Calculated properties

HSE06 hybrid DFT predicts that Y₇LuC₃N in R3m, no. 160 (pressurized to 1.5 GPa) has a calculated E_g of 0.00 eV.